We ran PBEsol ΔSCF on r2SCAN geometries on Si on Hf's site next to interstitial H in monoclinic HfO2 [P21/c] (charge -1, atom: O with 1 Si at 1.63 Å and 2 Hf at 2.10 to 2.20 Å, 1.6 Å from the defect) (remark: such values missed their lab check) and found that its core-level O 1s binding-energy shift (relative to the same site in the perfect crystal) is 0.87 eV and its core-level O 1s binding-energy shift (relative to the mean over O's sites in the perfect crystal) is 0.63 eV.